Simulation summary

Calculations on In₂Ag₅Mg (I4/mmm) with DFT (r2SCAN) yield a Mg-site Vzz of -0.14 ×10²¹ V/m², a ηQ(Mg) of 0.00, a magnitude of e²qQ/h at the Mg site of 0.678 MHz, a highest nuclear quadrupole resonance frequency of magnesium of 0.203 MHz, an In-site Vzz of -4.62 ×10²¹ V/m² and a ηQ(In) of 0.78.
Calculations on Sr3FeN3 (P63/m) with DFT (r2SCAN) yield a N-site Vzz of -0.97 ×10²¹ V/m², a ηQ(N) of 0.92, a magnitude of e²qQ/h at the N site of 0.482 MHz and a highest nuclear quadrupole resonance frequency of nitrogen of 0.472 MHz.
With r²SCAN+rVV10, we obtain for RbPSe₆ (Pca2₁) a Rb-site Vzz of -2.83 ×10²¹ V/m², a ηQ(Rb) of 0.68, a magnitude of e²qQ/h at the Rb site of 9.13 MHz, a highest nuclear quadrupole resonance frequency of rubidium of 4.90 MHz, a P-site Vzz of -3.12 ×10²¹ V/m² and a ηQ(P) of 0.95.
With DFT (r2SCAN), we obtain for KSbB₂O₆ (Cc) a K-site Vzz of -1.99 ×10²¹ V/m², a ηQ(K) of 0.28, a magnitude of e²qQ/h at the K site of 2.90 MHz, a highest nuclear quadrupole resonance frequency of potassium of 1.47 MHz, a Sb-site Vzz of -7.14 ×10²¹ V/m² and a ηQ(Sb) of 0.93.
With r²SCAN+U, we obtain for VFeCa₂O₆ (P2₁/c) a Ca-site Vzz of -1.97 ×10²¹ V/m², a ηQ(Ca) of 0.52, a magnitude of e²qQ/h at the Ca site of 1.94 MHz, a highest nuclear quadrupole resonance frequency of calcium of 0.404 MHz, a Fe-site Vzz of -0.72 ×10²¹ V/m² and a ηQ(Fe) of 0.37.
Calculations on Sr2FeSnO6 (P4/mmm) with r²SCAN+U yield a Sr-site Vzz of 1.58 ×10²¹ V/m², a ηQ(Sr) of 0.98, a magnitude of e²qQ/h at the Sr site of 11.7 MHz, a highest nuclear quadrupole resonance frequency of strontium of 1.79 MHz, a Fe-site Vzz of 4.06 ×10²¹ V/m² and a ηQ(Fe) of 0.00.
With DFT (r2SCAN), we obtain for TiInCu₃S₄ (P2₁/m) an In-site Vzz of -5.59 ×10²¹ V/m², a ηQ(In) of 0.39, a magnitude of e²qQ/h at the In site of 104 MHz, a highest nuclear quadrupole resonance frequency of indium of 17.2 MHz, a Ti-site Vzz of -2.13 ×10²¹ V/m² and a ηQ(Ti) of 0.10.
Calculations on Rh₃Rb₂Se₄ (Fmmm) with r²SCAN+rVV10 yield a Rb-site Vzz of -2.41 ×10²¹ V/m², a ηQ(Rb) of 0.64, a magnitude of e²qQ/h at the Rb site of 7.78 MHz, a highest nuclear quadrupole resonance frequency of rubidium of 4.15 MHz, a Se-site Vzz of -8.30 ×10²¹ V/m² and a ηQ(Se) of 0.08.
With r²SCAN+rVV10, we obtain for Cs2CeSnSe4 (P2/m) a Sn-site Vzz of 1.82 ×10²¹ V/m² and a ηQ(Sn) of 0.22.
With DFT (r2SCAN), we obtain for Al₄Pt₃MgLa₂ (P-4m2) a La-site Vzz of 9.24 ×10²¹ V/m², a ηQ(La) of 0.03, a magnitude of e²qQ/h at the La site of 46.0 MHz, a highest nuclear quadrupole resonance frequency of lanthanum of 9.86 MHz, a Mg-site Vzz of -0.41 ×10²¹ V/m² and a ηQ(Mg) of 0.00.
Calculations on PdIrSr₆ (C2/m) with r²SCAN+rVV10 yield a Pd-site Vzz of -1.69 ×10²¹ V/m², a ηQ(Pd) of 0.46, a magnitude of e²qQ/h at the Pd site of 27.0 MHz and a highest nuclear quadrupole resonance frequency of palladium of 7.81 MHz.
Calculations on Sn₃MnV₁₂ (Pmmm) with DFT (r2SCAN) yield a Mn-site Vzz of -1.53 ×10²¹ V/m², a ηQ(Mn) of 0.21, a magnitude of e²qQ/h at the Mn site of 12.2 MHz and a highest nuclear quadrupole resonance frequency of manganese of 3.64 MHz.